DFT results

At the r²SCAN level, EuTmCuS₃ in Cmcm shows a net moment without the 4f moments of Tm of 7 μB per formula unit and a magnetisation without the 4f moments of Tm of 0.66 T.
At the r2SCAN+rVV10 level, GdTmAg2Te4 in Cmm2 shows a net moment without the 4f moments of Tm of 0.00 μB per formula unit.
According to r2SCAN+rVV10, Rb₂GdTmS₄ in P-3m1 has a net moment without the 4f moments of Tm of 0.00 μB per formula unit.
At the r2SCAN+rVV10 level, Tl₂CeTmSe₄ in P2/m shows a net moment without the 4f moments of Tm of 1 μB per formula unit and a magnetisation without the 4f moments of Tm of 0.050 T.